First-principles data

Within ωB97M-V/SMD//B3LYP-D4, the aqueous cleavage of the Ge-O bond of GeF3-OGe(OH)3 (a cluster model of GeO2) by HF with H3O⁺ (3 further explicit waters, etchant at 1 mol/L, its parts already together, associative path) (remark: this method missed its lab check) is found to have a Gibbs energy barrier at 25 °C (largest rise from the reactants or any minimum reached first) of 40.6 kJ/mol and a log10 of the Eyring rate per bond in s⁻¹ (25 °C, 1 mol/L of preassociated etchant) of 5.7.